DFT results

Within HSE06 hybrid DFT, a neutral Cd-on-Zn antisite (site 3 of 3) in MgCdZn3O5 [Cm] (30-atom cell, from the pure elements) (remark: doubtful: it includes the strain energy of another functional's geometry) is found to have a defect formation enthalpy ΔH_f of 1.3 eV.

Within DFT (PBEsol), a neutral Sn self-interstitial in BaVSnF6 [P1, triclinic] (vs. pure elements, 27 atoms/cell) is found to have a defect formation enthalpy ΔH_f of 3.0 eV.